{"formula": "initially bare Rh(111), after adsorbing 5.4 N per nm²", "case": "0.75 nm² cell", "xc": "r2SCAN+rVV10", "remark": "r2SCAN+rVV10's magnetism here may be an artefact", "broken backbonds per supercell": 0}
{"formula": "the product complex of the gas-phase ligand exchange BHBr2 + BH3 → BH2Br + BH2Br", "case": "singlet", "xc": "ωB97X-D3(BJ)", "separation of the boron and bromine atoms between which the reaction forms a bond [Å]": 1.93, "Mayer bond order (MBO) of the B–Br bond created during the reaction": 1.23}
{"formula": "hydroxylated (-111) face of monoclinic-phase ZrO2 with bridge-bonded OH at an areal density of 4.5 nm⁻²", "case": "band of the torsion of OH bonded to Zr (mixed with the bend of OH bonded to Hf and Zr; one mode per cell) at the reacting site after the step O-HfCl3* + H2O → O-HfCl2(OH)* + HCl (earlier: HfCl4 binds at O-H and loses Cl as HCl), 1.3 nm² per periodic cell", "xc": "PBEsol", "remark": "such values missed their lab check in r2SCAN+rVV10; the product may have lower forms", "harmonic frequency [cm⁻¹]": 569}
{"formula": "reaction Si2Cl6* → 2 SiCl3* on Si-terminated CoSi2(111) precovered with 5.4 Co per nm²", "case": "slab cell with a surface area of 1.12 nm²", "xc": "harmonic transition-state theory on optB88-vdW//rev-vdW-DF2", "remark": "the same calculation in rev-vdW-DF2 missed its lab check on clean surfaces' barriers; the path may rise further; only an estimate, as no saddle converged; may be too fast, as any rise to the separated fragments isn't counted", "lg(k_fwd/s⁻¹) at 200 °C": 11.3, "lg(k_fwd/s⁻¹) at 300 °C": 11.5, "lg(k_fwd/s⁻¹) at 400 °C": 11.6, "base-10 logarithm of the reactive sticking coefficient at 300 °C": 0.0}
{"formula": "a-SiO2 (4.1 OH/nm²)", "case": "gain peak (mostly the O-H stretch of weakly hydrogen-bonded OH bonded to Si) in the infrared difference spectrum (after less before, reacting groups only, field normal to the surface, 20 cm-1 line width) of the step O-H* + (O)2Hf(C5H5)(NMe2)* → (O)3Hf(C5H5)* + HNMe2 (earlier: HfCp(NMe2)3 binds at O-H and loses NMe2 as HNMe2, then the grafted group loses NMe2 as HNMe2 to another O-H), 1.5 nm² per periodic cell", "xc": "r2SCAN+rVV10", "remark": "such values missed their lab check in r2SCAN+rVV10; one small patch, and a learned potential made the glass; the product may have lower forms", "harmonic frequency [cm⁻¹]": 3803}
{"formula": "corundum (Al2O3)", "case": "nearest-neighbor O(i)–Ga(Al) pair, charge +1, spin 1/2, about C1 symmetry, nucleus: O with 3 Al at 1.87 to 1.99 Å and 1 Ga at 1.90 Å, 2.36 Å from the atom with the most spin", "xc": "HSE06", "¹⁷O hyperfine coupling (Axx + Ayy + Azz)/3 [MHz]": -7.61, "¹⁷O anisotropic hfi parameter (A∥ − a)/2 [MHz]": -5.90, "e²qQ/h for ¹⁷O [MHz]": -2.73, "asymmetry parameter η": 0.89, "atomic spin population (Voronoi partitioning) [electrons]": 0.030, "s-orbital spin population in the atom's PAW sphere [electrons]": 0.001}
{"formula": "HfZrO4", "sg": "P21", "case": "Au(Hf), ordered phase of the alloy", "xc": "r2SCAN with HSE06 band edges", "remark": "spin-orbit coupling matters here, and is left out; less sure for a partly filled d or f shell; the host's gap may be too narrow", "(0/+1) level relative to the valence band maximum [eV]": 1.37, "donor ionization energy (0/+1) [eV]": 4.34, "acceptor ionization energy (-1/0) [eV]": 1.65, "(-1/0) level's depth below the conduction band minimum [eV]": 4.06, "(-2/-1) level relative to the valence band maximum [eV]": 3.01, "(-2/-1) level's depth below the conduction band minimum [eV]": 2.70}
{"formula": "clean Al(111) surface", "case": "C atom (in C3H9Si; bonded to 3 H and Si; one of 3 alike) of the adsorbed product of the step SiMe3(NMe2) → SiMe3* + NMe2*, 0.91 nm⁻² coverage", "xc": "r2SCAN ΔSCF on r2SCAN+rVV10 geometries", "remark": "not checked against measurements; the product may have lower forms", "initial-state contribution to ΔEB(C 1s), referred to the vacuum level by adding the adsorbate-free slab's work function, relative to the C site with one Si and 3 H neighbors in (CH3)3SiN(CH3)2(g) [eV]": 0.29}
{"formula": "NbSi2", "sg": "P6222", "case": "In migration by the interstitial mechanism", "xc": "optB86b-vdW on r2SCAN geometries", "remark": "not checked against measurements", "activation energy for migration in the [001] direction [eV]": 1.87, "migration energy for three-dimensional diffusion [eV]": 2.15, "formation energy of the highest transition state for In migration, referenced to bulk In [eV]": 6.56}
{"formula": "surface reaction HfNI2* + H* ⟶ HfNI* + HI* on the Hf/N-terminated HfN(100) slab", "xc": "harmonic transition-state theory on optB88-vdW//rev-vdW-DF2", "remark": "the same calculation in rev-vdW-DF2 missed its lab check on barriers; close to its periodic image, so may depend on the cell's size; freeing the products takes more than this barrier; the path's real top is probably higher; only an estimate, as no saddle converged; a reactant or product has no intact minimum", "log10 of the forward rate constant in s⁻¹ at 200 °C, per site at unit coverages": -20.5, "log10 of the forward rate constant in s⁻¹ at 300 °C, per site at unit coverages": -14.7, "log10 of the forward rate constant in s⁻¹ at 400 °C, per site at unit coverages": -10.6}
{"formula": "amorphous HfO2 with 6.7 OH per nm²", "case": "etch step *Hf + *OH + HF(g) + NH3(g) → *Hf-F + H2O(g) + NH3(g) (HF turning OH into H2O, with NH3 as the proton's relay), 1.19 nm² cell", "xc": "RPBE//r2SCAN+rVV10", "remark": "not checked against measurements; one patch of a glass that a learned potential made", "combined adsorption energy of the two reactant molecules before reaction (negative = exothermic) [eV]": -0.77, "E_rxn, isolated reactants to isolated products [eV]": -0.10, "overall reaction energy at the most favorable site found, separated reactants to separated products [eV]": -0.79}
{"formula": "bare silicon (001) surface with a 2×1 reconstruction", "case": "band of the bend of GeH bonded to three Si (2 modes per cell) at the reacting site after the step AsH3(g) → AsH2* + H* (at neighbouring atoms of two dimers in one row (bare Si and bare Ge)), 2.4 nm² per periodic cell", "xc": "PBEsol", "remark": "not checked against measurements; the product may have lower forms", "absolute IR intensity A per cell (E-field perpendicular to the surface) [km/mol]": 0.0}
{"formula": "Ir(CH2CHCH2)(CO) adsorbed on Ir(100)", "xc": "optB88-vdW//rev-vdW-DF2", "remark": "the same calculation in rev-vdW-DF2 missed its lab check", "formation energy relative to Ir(s), CH4(g), H2O(g) and H2(g) [eV]": 2.61}
{"formula": "aqueous-phase [TaO(C6H5O3)(OH)3]−", "case": "octahedral, singlet, ligand bound by 1 carbonyl O and 1 phenolic O; ligand, in any protonation state: maltolate", "xc": "ωB97M-V/SMD//B3LYP-D4 with 12 explicit outer waters", "sum of IAO charges on the outer-shell water molecules [e]": -0.37}
{"formula": "Ti occupying an Al site at the coincidence-site-lattice Σ9 (221)[1-10] symmetric tilt boundary in CsCl-type RuAl", "case": "solute coverage of one atom per 0.80 nm²", "xc": "RPBE", "remark": "not checked against measurements", "segregation energy at the most stable site, relative to a substitutional site in bulk RuAl (negative = favorable segregation) [eV]": 0.05}
{"formula": "bare WC(0001), ending in W", "case": "ordered monolayer of the amine C8H19N (R-NH2 → RNH2*, R = octyl), 3.9 molecules/nm², 2 per cell", "xc": "rev-vdW-DF2", "remark": "not checked against measurements", "SAM formation energy per molecule vs the unfunctionalized surface and gas-phase precursor (negative if exothermic) [eV]": -1.75, "ΔE_rxn per unit area (vs uncoated surface + gas, negative if exothermic) [eV/nm²]": -6.8, "work function Φ of the uncoated substrate [eV]": 5.13}